First-principles data

Compound; Symmetry; Method; Energy relative to the composition-weighted average of SrSnO₃ and SrZrO₃ in their Imma forms [meV atom⁻¹]
Sr₂ZrSnO₆; No. 12; DFT-PBE; -19.52